DFT results

## O at the Σ9 (114)[1-10] symmetric tilt grain boundary in bcc Mo, one solute atom per 0.84 nm²
DFT-r2SCAN results
remark: only its sign was checked against measurements
solute-induced change in the work of separation per solute atom in the Rice-Wang model, lowest-energy site on either fracture surface (negative = embrittling): -1.75 eV
ΔW_sep per unit area with the solute on its preferred fracture surface, at the most stable site: -0.33 J/m2